Calculated properties

Formula & Space group & Case & Theory & Remark & Result \\
\hline
In$_{6}$SSe$_{5}$ & - & 2D slab, under an in-plane biaxial strain of -1.2% & DFT-PBEsol & - & average nearest-neighbor distance 2.591 Å; height difference Δz between the highest and lowest atoms 5.424 Å; shortest S–neighbor distance in the first coordination shell 2.519 Å; maximum first-shell bond length around sulfur 2.519 Å \\
Fe3Co7 & Amm2 & +2% biaxial strain in the (001) plane, other dimensions held & DFT-PBEsol & - & average nearest-neighbor distance 2.460 Å; shortest Fe–neighbor distance in the first coordination shell 2.471 Å; maximum first-shell bond length around iron 2.528 Å \\
Zr2FeSe2S2 & Cm & +1% biaxial strain in the (001) plane, other dimensions held & DFT-PBE & - & average nearest-neighbor distance 2.424 Å; shortest Fe–neighbor distance in the first coordination shell 2.238 Å; maximum first-shell bond length around iron 2.501 Å \\
Cd2ZnSeTe2 & Imm2 & +6.75% shear strain between [010] and [001] & DFT (LDA) & - & average nearest-neighbor distance 2.607 Å; shortest Cd–neighbor distance in the first coordination shell 2.622 Å; maximum first-shell bond length around cadmium 2.771 Å \\
monoclinic ordered Ni$_{2}$In$_{1.5}$Al$_{1.5}$ & No. 10 & uniaxial strain ∥ [100]: +2.4%, transverse dimensions constant & DFT-PBE & - & average nearest-neighbor distance 2.496 Å; shortest Ni–neighbor distance in the first coordination shell 2.413 Å; maximum first-shell bond length around nickel 2.834 Å \\
tetragonal AgAl$_{3}$ & No. 123 & biaxially strained by -3% in the (001) plane, cell otherwise fixed & DFT-PBE & - & average nearest-neighbor distance 2.802 Å; shortest Al–neighbor distance in the first coordination shell 2.802 Å; maximum first-shell bond length around aluminum 2.830 Å \\
MgZnO2 & P3m1 & +1.6% biaxial strain in the (0001) plane, other dimensions held & DFT-PBE & - & average nearest-neighbor distance 2.018 Å; shortest Zn–neighbor distance in the first coordination shell 2.021 Å; maximum first-shell bond length around zinc 2.038 Å \\
cubic AsB & No. 216 & +2.25% shear, axes [001] and [110] & DFT-PBEsol & - & average nearest-neighbor distance 2.055 Å; shortest As–neighbor distance in the first coordination shell 2.055 Å; maximum first-shell bond length around arsenic 2.083 Å \\
SnCdSSe & - & sheet, -0.8% biaxial strain in its plane & DFT-PBEsol & - & average nearest-neighbor distance 2.562 Å; height difference Δz between the highest and lowest atoms 2.728 Å; shortest Cd–neighbor distance in the first coordination shell 2.496 Å; maximum first-shell bond length around cadmium 2.598 Å \\
trigonal In$_{5}$N$_{6}$Sc & No. 157 & lattice fixed to that of In$_{5}$AlN$_{6}$ & DFT-r2SCAN & - & average nearest-neighbor distance 2.100 Å; Sc-site bond length averaged over the 4 nearest neighbours 2.070 Å \\
ordered ReSe1.5Te0.5 & - & free-standing 2D crystal & DFT-PBE & - & average nearest-neighbor distance 2.553 Å; height difference Δz between the highest and lowest atoms 3.688 Å; a-axis lattice constant 3.218 Å; unit-cell parameter b 6.053 Å; Re-site bond length averaged over the 6 nearest neighbours 2.599 Å \\
tetragonal Nb$_{2}$Ru$_{2}$TaW & No. 99 & biaxially strained by +1.5% in the (110) plane, cell otherwise fixed & DFT-r2SCAN & - & average nearest-neighbor distance 2.751 Å; shortest Ru–neighbor distance in the first coordination shell 2.731 Å; maximum first-shell bond length around ruthenium 3.282 Å \\
monoclinic AlNb$_{2}$O$_{8}$Sc & No. 8 & lattice fixed to that of LuAlNb$_{2}$O$_{8}$ & DFT-r2SCAN & - & average nearest-neighbor distance 1.916 Å; Sc-site bond length averaged over the 6 nearest neighbours 2.108 Å \\
Hf2ZrNbO8 & Pmm2 & +2% biaxial strain in the (001) plane, other dimensions held & DFT-PBEsol & - & average nearest-neighbor distance 2.074 Å; shortest O–neighbor distance in the first coordination shell 2.056 Å; maximum first-shell bond length around oxygen 2.620 Å \\
wurtzite TeZn & No. 186 & biaxially strained by +2.4% in the (0001) plane, cell otherwise fixed & DFT-PBE & - & average nearest-neighbor distance 2.705 Å; shortest Zn–neighbor distance in the first coordination shell 2.705 Å; maximum first-shell bond length around zinc 2.724 Å \\
beta-quartz O$_{2}$Si & - & uniaxial strain ∥ [1$\bar{1}$00]: -3.6%, transverse dimensions constant & DFT-PBEsol & - & average nearest-neighbor distance 1.604 Å; shortest O–neighbor distance in the first coordination shell 1.603 Å; maximum first-shell bond length around oxygen 1.608 Å \\
LaAgSeTe & P21/c & on the lattice of LaAgSTe & DFT-PBE & - & average nearest-neighbor distance 2.751 Å; average distance from the Se site to the atoms in its nearest-neighbour shell 2.627 Å \\
trigonal Cu$_{2}$P$_{2}$Zr & No. 164 & uniaxial strain ∥ [0001]: +2.4%, transverse dimensions constant & DFT-PBEsol & - & average nearest-neighbor distance 2.362 Å; shortest Cu–neighbor distance in the first coordination shell 2.282 Å; maximum first-shell bond length around copper 2.409 Å \\
InAlSb2 & R3m & on the lattice of InGaSb2 & DFT-PBE & - & average nearest-neighbor distance 2.740 Å; Al-site bond length averaged over the 4 nearest neighbours 2.737 Å \\
MnNiSSe & - & 2D slab & DFT-PBEsol & - & average nearest-neighbor distance 2.199 Å; height difference Δz between the highest and lowest atoms 2.665 Å; a-axis lattice constant 3.575 Å; unit-cell parameter b 3.611 Å; Ni-site bond length averaged over the 8 nearest neighbours 2.390 Å \\
Ag & Fm-3m & - & DFT-PBE & doubtful & average nearest-neighbor distance 2.932 Å; Ag-site bond length averaged over the 12 nearest neighbours 2.932 Å \\
HfTa3C2N2 & P3m1 & -2.4% uniaxial strain along [0001], other dimensions held & DFT-PBE & - & average nearest-neighbor distance 2.247 Å; shortest C–neighbor distance in the first coordination shell 2.214 Å; maximum first-shell bond length around carbon 2.282 Å \\
LaAgPbSb & P4/nmm & +4.5% biaxial strain in the (110) plane, other dimensions held & DFT-PBE & - & average nearest-neighbor distance 3.172 Å; shortest Ag–neighbor distance in the first coordination shell 2.971 Å; maximum first-shell bond length around silver 3.647 Å \\
monoclinic MnO$_{6}$Se$_{2}$ & No. 14 & uniaxial strain ∥ [001]: +3%, transverse dimensions constant & DFT-r2SCAN & - & average nearest-neighbor distance 1.744 Å; shortest Se–neighbor distance in the first coordination shell 1.719 Å; maximum first-shell bond length around selenium 1.739 Å \\
trigonal ordered MgPb$_{2}$S$_{2.5}$Se$_{0.5}$ & No. 156 & lattice fixed to that of Mg$_{2}$Hg$_{4}$S$_{5}$Se & DFT-PBE & - & average nearest-neighbor distance 2.516 Å; Pb-site bond length averaged over the 4 nearest neighbours 2.680 Å \\
WMo3STe7 & Pm & +2.25% shear strain between [010] and [001] & r²SCAN+D3(BJ) & - & average nearest-neighbor distance 2.678 Å; shortest W–neighbor distance in the first coordination shell 2.576 Å; maximum first-shell bond length around tungsten 2.953 Å \\
orthorhombic AuLa$_{2}$Pt & No. 38 & +2.4% shear, axes [010] and [100] & DFT-PBEsol & - & average nearest-neighbor distance 3.036 Å; shortest Pt–neighbor distance in the first coordination shell 3.033 Å; maximum first-shell bond length around platinum 3.235 Å \\
SnSi5C4Ge2 & P3m1 & +3% biaxial strain in the (10-10) plane, other dimensions held & DFT-PBE & - & average nearest-neighbor distance 2.023 Å; shortest Ge–neighbor distance in the first coordination shell 2.309 Å; maximum first-shell bond length around germanium 2.486 Å \\
monoclinic Al$_{2}$Ga$_{3}$InSb$_{6}$ & No. 8 & uniaxial strain ∥ [100]: +1.6%, transverse dimensions constant & DFT-PBEsol & - & average nearest-neighbor distance 2.837 Å; shortest In–neighbor distance in the first coordination shell 2.989 Å; maximum first-shell bond length around indium 3.342 Å \\
tetragonal CdCu$_{2}$Se$_{4}$Si & No. 82 & biaxially strained by +2.4% in the (001) plane, cell otherwise fixed & DFT-PBEsol & - & average nearest-neighbor distance 2.412 Å; shortest Cd–neighbor distance in the first coordination shell 2.649 Å; maximum first-shell bond length around cadmium 2.649 Å \\
Fe3Co4Ni2Si3 & P-3m1 & +2% biaxial strain in the (0001) plane, other dimensions held & DFT-PBE & - & average nearest-neighbor distance 2.430 Å; shortest Si–neighbor distance in the first coordination shell 2.401 Å; maximum first-shell bond length around silicon 2.854 Å \\
trigonal ordered Hg$_{0.5}$Cd$_{0.5}$S$_{0.5}$Te$_{0.5}$ & No. 156 & lattice fixed to that of HgZnSTe & DFT-PBEsol & - & average nearest-neighbor distance 2.525 Å; Cd-site bond length averaged over the 4 nearest neighbours 2.546 Å \\